Ba₈SrPt₄ in No. 2, neutral V_Ba center (site 1 of 4), 26-atom supercell, referenced to the pure elements by AM05 (remark: doubtful: it includes the strain energy of another functional's geometry) => defect formation energy 2.97 eV